Computed values

Formula; Space group; Method; Remark; Result
Rh2AgSn2; No. 127; HSE; doubtful: it includes the strain energy of another functional's geometry; formation energy -0.50 eV/atom
Ta3Fe7CoSn; No. 160; r²SCAN; doubtful: it includes the strain energy of another functional's geometry; energy of mixing from Ta3Fe8Sn and Ta3Co8Sn in the R3m structure 5.930 meV/atom
NbVO4; Pmc21; HSE; -; net magnetic moment 0.33 μB/atom
ZrGe; No. 62; r²SCAN; -; density of states within about 0.4 eV of the Fermi level 0.291 states/eV per atom